formula, symmetry, system, method, remark, result, experimental value
RbGdTe4, P4/nbm, "Bi_{Te} defect, 1 in every 16 substituted", PBEsol, doubtful, net spin magnetisation per cell 27.22 Bohr magnetons; largest atomic spin magnetic moment 6.952 Bohr magnetons, -
In2GaTeSe2, Cm, "2D form, 1-layer", LDA, doubtful, CBM depth below vacuum 4.35 eV, -
Y3Mn2Ge7, Cmmm, "Si_{Ge} defect (site 2 of 4), 14.3% Si doping", HSE06, -, D(E) averaged from about 0.4 eV below to about 0.4 eV above EF 0.396 states/eV per atom, -
SnGeS2Se2, P21/m, "sheet, 4 layers", HISS, -, VBM depth below vacuum 6.64 eV, -
SrMg2Pt, R3m, "(11-20) facet, 13.8 Å thick layer", PBEsol, doubtful, D(E) averaged from about 0.2 eV below to about 0.2 eV above EF 0.546 states/eV per atom, -
Cu2MoSe4, I-42m, -, optPBE-vdW, doubtful: it includes the strain energy of another functional's geometry, formation energy per atom -0.33 eV per atom, -
Cs2NaTlF6, Fm-3m, "neutral Na vacancy, 40-atom cell", r2SCAN, -, net spin magnetisation per cell 1 Bohr magnetons; largest atomic spin magnetic moment 0.101 Bohr magnetons, -
wurtzite CdSe, P63mc, "Be substituting for Cd, 5.56% Be", HSE06, -, calculated largest spacing between adjacent energy levels near the Fermi level 1.645 eV; calculated ε(lowest unoccupied) − ε(highest occupied) 1.645 eV, undoped CdSe (P63mc): band gap 1.7 eV (bulk)
wurtz-kesterite Li2ZnGeSe4, -, "S_{Se} defect (site 3 of 4), 1 in every 16 substituted", PET-OMat-S (machine-learned potential), -, energy of substitution -0.20 eV, -
KHSe3, P-1, "(100) facet, 6.3 Å thick layer", HSE06, -, CBM depth below vacuum 3.13 eV, -
La2RuPd, Fm-3m, "(110) surface, 12.6 Å film", PBEsol, -, E_surf 0.89 J/m2, -
Fe2Co4Si3Ge, Pmm2, -, r2SCAN, -, net magnetic moment μ 0.61 μB per atom, -
Sc8SiAs3Te4, R-3m, "As_{Sc}^{0} defect (next to 3 As and 3 Te), supercell of 32 atoms", r2SCAN, -, mean outward displacement of first-shell atoms from the defect site 0.087 Å; largest atomic shift in the host crystal 0.251 Å, -
Sn6Ge2Te5Se3, Immm, -, optB88-vdW, doubtful: it includes the strain energy of another functional's geometry, ΔH_mix relative to Sn3GeTe4 (P4/mmm) and Sn3GeSe4 (P4/mmm) 12.56 meV per atom, -
RuPtGa2, P4/mmm, "V_{Pt}^{0} defect, 32-site supercell, all Δμ = 0 relative to the elemental phases", r2SCAN, -, defect formation enthalpy ΔHf 1.11 eV, -
Sr3Ga2As4, C2/c, "V_{As}^{0} defect (site 2 of 2), supercell of 36 atoms", r2SCAN+D3(BJ), -, net spin magnetisation per cell 1 Bohr magnetons; largest atomic spin magnetic moment 0.124 Bohr magnetons, -